Simulation summary

FeRhCu4 intermetallic in Amm2, No. 38 | r2SCAN | mean density of states in a window of roughly ±0.2 eV centred on EF: 0.621 states/eV per atom | spin polarization P close to the Fermi level: -41.73 % | maximum site-projected spin moment: 3.198 Bohr magnetons
VCrPt4 in Pmmm, +3% uniaxial strain along [010] | SevenNet-l3i5 (machine-learned potential) | ΔE vs. the undeformed cell: 2.492 meV per atom | uniaxial stress (+ tensile, − compressive): 1.872 GPa